We ran DFT (PBEsol) on P at the Σ3 (111)[1-10] symmetric tilt grain boundary in bcc W (1.44 solute atoms per nm²) (remark: the same calculation in r2SCAN missed its lab check) and found that its segregation energy at the most stable site, relative to the most stable site in bulk W (negative = bound) is -2.50 eV.